We ran DFT-PBEsol on Pd4ZnAl (100) (Pmn2_1, No. 31) (6.1 Å film) and found that its surface energy is 1.75 J/m2. When CO2 (0001) (P3_221, No. 154) (6.1 Å film) is calculated with PET-MAD-S 1.6 (machine-learned potential), the surface energy is -0.88 J/m2. We ran DFT-PBE on Co4HfZrSi4 (010) (C2/m, No. 12) (3.7 Å film) and found that its surface energy is 2.33 J/m2. We ran rigid-ion Morse (force field) on ZnO (100) (P4_2/mnm, No. 136) (5.5 Å film) and found that its surface energy is 0.94 J/m2. We ran DFT-PBE on MgAg (10-10) (R-3m, No. 166) (5.2 Å film) (remark: doubtful: it includes the strain energy of another functional's geometry) and found that its surface energy is 0.74 J/m2. When S (11-20) (Pm-3m, No. 221) (5.3 Å film) is calculated with PET-OMAD-S (machine-learned potential), the surface energy is 0.02 J/m2. We ran DFT-PBEsol on NbIrSi (010) (Pnma, No. 62) (7.6 Å film) and found that its surface energy is 3.15 J/m2. We ran DFT (r2SCAN) on BaSn5 (11-20) (P6/mmm, No. 191) (10.7 Å film) and found that its surface energy is 0.37 J/m2. We ran BLYP on ScBN2 (100) (C2/m, No. 12) (10.1 Å film) (remark: doubtful: it includes the strain energy of another functional's geometry) and found that its surface energy is 1.26 J/m2. When TlVO3 (010) (Pbcm, No. 57) (16.4 Å film) is calculated with DFT-PBEsol, the surface energy is 0.23 J/m2. We ran DFT (LDA) on CuSn4 (110) (Ccce, No. 68) (5.6 Å film) (remark: doubtful: it includes the strain energy of another functional's geometry) and found that its surface energy is 0.55 J/m2. We ran DFT-PBEsol on CoNiGeSi (001) (P2_1, No. 4) (9.1 Å film) and found that its surface energy is 1.27 J/m2. When TaSiC2 (11-20) (R3m, No. 160) (9.6 Å film) is calculated with DFT-PBE (remark: doubtful: it includes the strain energy of another functional's geometry), the surface energy is 1.85 J/m2. We ran DFT (r2SCAN) on FeB-type MnB (001) (Pnma, No. 62) (4.1 Å film) (remark: doubtful: it includes the strain energy of another functional's geometry) and found that its surface energy is 3.40 J/m2. We ran DFT-PBE on PbSnSSe (11-20) (R3m, No. 160) (6.4 Å film) and found that its surface energy is 0.35 J/m2. We ran PW91 on PtPd2 (001) (I4/mmm, No. 139) (5.9 Å film) (remark: doubtful: it includes the strain energy of another functional's geometry) and found that its surface energy is 1.56 J/m2. We ran PET-MAD-S 1.6 (machine-learned potential) on vacancy-ordered double perovskite Rb2SnBr6 (111) (12.7 Å film) and found that its surface energy is 0.08 J/m2. When TaW5 (100) (P2/m, No. 10) (5.5 Å film) is calculated with EAM (force field), the surface energy is 3.17 J/m2. We ran DFT (r2SCAN) on the (11-20) surface of CdZnSe2 (P3m1) (8.3 Å film) and found that its surface energy is 0.29 J/m2. When cristobalite SiO2 (001) (P4_12_12, No. 92) (7.0 Å film) is calculated with DFT-PBEsol, the surface energy is 2.04 J/m2. In experiments on SiO2 (amorphous), the mean surface energy is 0.26 J/m² (296 K, total surface energy (enthalpy), heat of solution). We ran DFT-PBE on LaNi2SnSi (100) (I4mm, No. 107) (8.5 Å film) and found that its surface energy is 1.14 J/m2. We ran CHGNet 0.3.0 (machine-learned potential) on the (110) surface of gamma-CuBr (F-43m) (8.1 Å film) (remark: doubtful: this method may have relaxed the cell to another structure than the given one) and found that its surface energy is 0.01 J/m2. We ran DFT-PBE on HfZr3 (0001) (P6_3/mmc, No. 194) (10.2 Å film) (remark: doubtful: it includes the strain energy of another functional's geometry) and found that its surface energy is 1.71 J/m2. When the (11-20) surface of Ga4P2AsSb (R3m) (8.1 Å film) is calculated with MACE-MPA-0 (machine-learned potential), the surface energy is 0.50 J/m2. When χ-WCo3 (0001) (8.1 Å film) is calculated with DFT-PBEsol, the surface energy is 3.15 J/m2. When the (100) surface of ZrO2 (P42/nmc) (7.2 Å film) is calculated with PW91 (remark: doubtful: it includes the strain energy of another functional's geometry), the surface energy is 1.02 J/m2. Experimentally, ZrO2 (tetragonal, P42/nmc) has a mean surface energy of 0.9 J/m² (powder, nanostructure, surface enthalpy, nanocrystalline, area from XRD crystallite size, oxide melt solution calorimetry). We ran EAM (force field) on body-centered cubic Au (111) (8.6 Å film) and found that its surface energy is 1.50 J/m2. In experiments on Au (fcc, Fm-3m), the mean surface energy is 1.4 J/m² (solid surface tension). When NbReSi4 (100) (C2/m, No. 12) (11.9 Å film) is calculated with DFT-PBEsol (remark: doubtful: it includes the strain energy of another functional's geometry), the surface energy is 2.39 J/m2. When the (100) surface of Zr3Ga2 (P4/mbm) (3.7 Å film) is calculated with PET-OMat-S (machine-learned potential), the surface energy is 1.94 J/m2. We ran DFT (r2SCAN) on FeNiB2 (010) (Pmc2_1, No. 26) (3.9 Å film) (remark: doubtful: it includes the strain energy of another functional's geometry) and found that its surface energy is 2.87 J/m2. When alpha-LiGaO2 (11-20) (5.8 Å film) is calculated with MACE-MPA-0 (machine-learned potential), the surface energy is 1.39 J/m2. We ran SevenNet-0 (machine-learned potential) on CoCu (11-20) (R-3m, No. 166) (5.0 Å film) and found that its surface energy is 2.03 J/m2.